Simulation summary

Crystal	Symmetry	Functional	Remark	Result
Ca2ScHfO6	P2_1/c, No. 14	r²SCAN	-	Ca 3d projected DOS at the Fermi level (states/eV per Ca atom) 0.068; Sc 3d projected DOS at the Fermi level (states/eV per Sc atom) 0.059; Hf 5d projected DOS at the Fermi level (states/eV per Hf atom) 0.042; O 2p projected DOS at the Fermi level (states/eV per O atom) 1.15
Ho6Co2Al	Immm, No. 71	r²SCAN	metallic, and in good metals electrons carry most of the heat	Pugh ratio (K/G) 1.79; longitudinal elastic wave velocity (v_l) 3.35 km s⁻¹; transverse wave speed c_T 1.90 km s⁻¹; average acoustic velocity 2.11 km s⁻¹; Debye temperature θ_D 218 K; theoretical minimum κ_L 0.48 W/(m K)